Calculated properties

| formula | symmetry | system | functional | remark | result |
|---|---|---|---|---|---|
| supported cluster of 6 iron atoms on bare β-Si₃N₄(0001) | - | unreacted with the surface | DFT-PBEsol | the same calculation in r2SCAN+rVV10 missed its lab check; its magnetic state differs between methods; the surface is metastable, as it has a lower form; the flat form isn't level | energy of the heaped or upright form relative to the flat-lying form 0.79 eV |
| (100) silicon with a 2×1 dimer reconstruction and every dimer atom singly H-terminated | - | etch step Br2(g) → Br (held as an anion, near the surface but with no covalent bond to it) + Br (on a further Si and a further Si), with the surface's Si-Si parted (the first reaction of Br2 near the Si-Si back bond of (*Si)2(*SiH)SiBr), 1.18 nm² cell | r2SCAN+rVV10 | not checked against measurements | E_ads of the reactant (negative if bound) -0.36 eV; reaction energy from separated reactants to product -0.04 eV |
| amorphous InGaZn₄O₇ with an amorphous Al₂O₃ overlayer | - | Al atom (bonded to 5 O at 1.75 to 2.08 Å; bonded to the added O; 2.1 Å into the amorphous Al2O3 from the interface) at interstitial O (charge -2; 0.3 Å into the amorphous Al2O3 from the interface) in a stack | r2SCAN ΔSCF on HSE06 geometries | atoms' shifts narrowly missed their lab check; one small model of the interface; includes a wider rearrangement of the stack; atoms move off their sites; the frozen core made Al's shifts 12% off in test molecules | Al 2p chemical shift relative to the same atom in the absence of the defect -1.41 eV |
| 0.25 ML O(fcc)/Ir(111)-(2×2) | - | surface Ir atom (bonded to 9 Ir, and to C and Cr of the adsorbate; 1.2 Å below the adsorbate-free surface's top heavy atom) beside reacted Cr(CO)6 (split into C4CrO4 (on Ir), CO2 (with O from the slab, with no bond to the surface) and CO (on Ir)), coverage 0.98 per nm² | r2SCAN+rVV10 | other products may be lower | length of the shortest iridium–iridium bond 2.70 Å; maximum bond distance r_max(Ir–Ir) 2.75 Å; Ir(surface)-C(adsorbate) bond distance 2.12 Å; Ir(surface)-Cr(adsorbate) bond distance 2.58 Å |
| a shorted capacitor of tetragonal (P4mm) PbTiO3 (001) on SrO-ended SrRuO3(001) and under SrO-ended SrVO3(001) | - | 17 cation planes thick, ending in TiO2, cubic perovskite SrRuO3 and cubic perovskite SrVO3 strained to fit the film, abrupt single-domain model, polarized away from the top interface, planes counted from the interface that the polarization points away from | r2SCAN+rVV10 | not checked against measurements | out-of-plane polar shift between the cation and anion sublattices at cation layer 7 0.23 Å; out-of-plane polar shift between the cation and anion sublattices at cation layer 8 0.27 Å; out-of-plane polar shift between the cation and anion sublattices at cation layer 9 0.22 Å; out-of-plane polar shift between the cation and anion sublattices at cation layer 10 0.27 Å; out-of-plane polar shift between the cation and anion sublattices at cation layer 11 0.22 Å; out-of-plane polar shift between the cation and anion sublattices at cation layer 12 0.27 Å |
| HBr adsorbed on GaAs(110), with one OH on each top Ga and one H on each top As | - | coverage 0.74 per nm², intact | r2SCAN+rVV10 | not checked against measurements; the surface is metastable, as it has a lower form; at best metastable, as a reacted form is lower in r2SCAN+rVV10 | adsorption energy, negative when adsorption is favourable -0.28 eV |
| β-PbF₂ (111) surface | - | reaction Pb(acac)2* → Pb vacancy + Pb(acac)2(g) at a top Pb atom (originally bonded to 7 F), 1.35 nm² cell | ωB97M-V//r2SCAN+rVV10 | not checked against measurements; a state may be metastable; may include a rearrangement of the surface; the vacancy's form may be peculiar to r2SCAN+rVV10 | etch product desorption energy 2.46 eV |
| gaseous Ga(OiPr) | - | name: isopropoxogallium | binary-encounter-Bethe (BEB) theory on G0W0 levels//ωB97X-D3(BJ) | not checked against measurements | total electron-impact ionization cross section Q_ion(10 eV) 0.124 Å²; total electron-impact ionization cross section Q_ion(12 eV) 0.725 Å²; total electron-impact ionization cross section Q_ion(15 eV) 2.11 Å²; total electron-impact ionization cross section Q_ion(20 eV) 5.12 Å²; total electron-impact ionization cross section Q_ion(30 eV) 9.36 Å²; total electron-impact ionization cross section Q_ion(50 eV) 12.9 Å² |
| cleavage of the Si–O bond by aqueous H₂F₃⁻ in the Si(OSiH₃)₃-OH cluster model of SiO₂ | - | 3 further explicit waters, etchant at 1 mol/L, associative path | ωB97M-V/C-PCM//B3LYP-D4 | this method missed its lab check | G_rel of the reactant complex (RC) at 25 °C, with the infinitely separated reactants set to zero 27.7 kJ/mol |
| α-cristobalite SiO₂(101) surface with 4.9 single silanol groups per nm² | - | band of the Si-O stretch of OH bonded to Si (mixed with the motion of the slab's own bonds; the higher in wavenumber of 2 such; 3 modes per cell) at the reacting site after the step O-MoCl4* + BEt3 → O-MoEtCl3* + BEt2Cl (earlier: MoCl5 binds at O-H and loses Cl as HCl), 1.6 nm² cell | r2SCAN+rVV10 | such values missed their lab check in r2SCAN+rVV10; the product may have lower forms | min. harmonic freq. in the band 960 cm⁻¹; maximum harmonic wavenumber among the band's modes 973 cm⁻¹ |
| a-InZnO (In:Zn = 1:1) | - | Zn atom (neighbours O at 1.93, 1.96 and 2.11 Å; H at 1.70 Å; nearest metal Zn at 2.62 Å; 1.7 Å from the defect) at interstitial H (charge -1; as H on metal; nearest metals Zn at 1.7 Å, Zn at 1.7 Å, Zn at 2.1 Å, In at 3.4 Å and Zn at 3.5 Å) | HSE06 on r2SCAN geometries | such values missed their lab check; a learned potential made the glass; usually not the lowest form at this charge; includes a lasting rearrangement of the glass; the sign means little, as η is near 1 | nuclear quadrupole coupling constant C_Q of ⁶⁷Zn 14.3 MHz; EFG asymmetry parameter η 0.94 |
| ZnTe | F-43m | Pb on Zn's site | r2SCAN+rVV10 | - | number of unpaired electrons (q = +2) 0.0; number of unpaired electrons (q = +1) 1; number of unpaired electrons (q = 0) 0.0; local magnetic moment on the Pb atom in charge state +1, within its PAW sphere 0.08 μ_B |
| hydroxylated α-Al₂O₃(0001) (15.3 bridging OH/nm²) | - | N atom (in a molecule with no bond to the surface; bonded to 2 C and Zr; accepting an H bond from O; one of 3 alike) of intact adsorbed ZrCp(NMe2)3, coverage 0.73 per nm² | r2SCAN+rVV10 | - | shortest N–C bond 1.45 Å; maximum N–C bond length 1.46 Å; d_N-Zr 2.08 Å; accepted H-bond length (H···acceptor, O donor) 2.27 Å; vertical offset Δz from the highest non-H atom of the pre-adsorption surface 3.1 Å |
| the reactant complex of the gas-phase ligand exchange WO2Cl2 + AlH(CH3)2 → WH(O)2Cl + Al(CH3)2Cl | - | singlet | ωB97X-D3(BJ) | - | Al-Cl bond distance (bond that forms during the reaction) 4.15 Å; Al-Cl Mayer bond order (bond formed by the reaction) 0.00 |
| Rh(cyclo-CCHCHCHCH)(CO)₂* → Rh(CO)₂* + cyclo-CCHCHCHCH* on Rh(100) | - | - | harmonic transition-state theory on RPBE//rev-vdW-DF2 | an adsorbate's ring lies on the surface, and has nearly left its metal | lg(k_fwd/s⁻¹) at 200 °C 6.2; lg(k_fwd/s⁻¹) at 300 °C 7.3; lg(k_fwd/s⁻¹) at 400 °C 8.1 |
| HfSiO4 | I41/amd | B on Si's site next to La on Hf's site, charge 0, atom: B with 4 O at 1.38 to 1.58 Å, part of the defect | r2SCAN ΔSCF | such values missed their lab check, which had only other elements | B 1s core-level binding energy shift relative to substitutional B on the Si site in charge state -1 1.13 eV; initial-state contribution to the B 1s core-level shift relative to substitutional B on the Si site in charge state -1 0.94 eV; B 1s XPS shift due to final-state effects (referenced to boron substituting for silicon in the -1 charge state) 0.19 eV |
| extra silver atom in amorphous SiO₂ with an OH content of one group per six Si atoms | - | charge 0, mean over cells | DD-PBE0 on r2SCAN geometries | not checked against measurements; the glass is a bond-switching model; a lower path may be missing | activation barrier for moving 10 Å from the ground-state site 1.12 eV |
| amorphous In-Ga-Zn oxide (In:Ga:Zn = 5:1:6) | - | O atom (bonded to 3 In; 3.11 Å from the defect) at an O vacancy holding two H (charge +2; as one H on metal and a hydroxyl; the missing O was bonded to 2 In and 1 Ga; nearest metals Ga at 1.8 Å, In at 2.3 Å, In at 2.4 Å, Zn at 3.4 Å and Zn at 3.7 Å) | HSE06 on r2SCAN geometries | such values missed their lab check; a learned potential made the glass | electric quadrupole coupling constant C_Q of the O-17 nucleus 5.75 MHz |
| Si dangling bond (backed by three Si) with Al in place of the Si near the interface of SiO2 on Si0.75Ge0.25(001) strained to Si | - | 0.8 Å into the Si0.75Ge0.25 from interface 2 | DFT (r2SCAN) | one site in one model; not checked against measurements | passivation reaction energy (negative if exothermic) exchanging atoms with fcc Al and Si (Fermi level at mid-gap of Si0.75Ge0.25) -0.17 eV |
| SiC | F-43m | interstitial Li at the C core of the 90° Shockley partial, Burgers vector 1/6⟨112⟩, line along ⟨110⟩, glide plane (111), core structure: glide set, with the double-period reconstruction, one defect per 12.3 Å of line | DFT (r2SCAN) | - | shortest bond length of Li at the dislocation core in the +1 charge state 1.91 Å; Löwdin atomic charge of Li at the dislocation core (defect charge state +1) 0.78 e; core-centre distance of the minimum-energy site, charge +1 2.3 Å; percentage excess in Voronoi volume, in the pristine core, at its preferred site in charge state +1 4.3 % |
| HfF4(-111) | - | reaction Hf(acac)4* → Hf vacancy + Hf(acac)4(g) at a top Hf atom (originally bonded to 6 F), 1.78 nm² cell | rev-vdW-DF2//r2SCAN+rVV10 | not checked against measurements; a state may be metastable; crowded by its periodic images | etch product desorption energy 2.41 eV |
| nickel silicide (Ni₂Si) | Pnma, orthorhombic | zinc interstitial defect | DFT (r2SCAN) | not checked against measurements; it pushes an atom of Si off its site | solution energy of Zn relative to bulk Zn 3.81 eV |
| bare InN(112̄0) | - | reaction InCH3(g) → InCH3* (adsorption of a growth species), 1.40 nm² cell | HSE06-D3(BJ)//r2SCAN+rVV10 | not checked against measurements | energy change on adsorption ΔE -2.48 eV |
| an extra Mg atom in hydrogenated amorphous carbon (a-C:H) with 36% H | - | charge 0, mean over cells | r2SCAN+rVV10 on r2SCAN geometries | not checked against measurements; the glass is a bond-switching model; a lower path may be missing; the glass settles at the lowest site, which raises the barrier | activation barrier for moving 10 Å from the ground-state site 2.40 eV |